First-principles data

| crystal | symmetry | functional | formation energy [eV per atom] |
|---|---|---|---|
| HgIn4Sb4S | R3m, rhombohedral | SOGGA | -0.05 |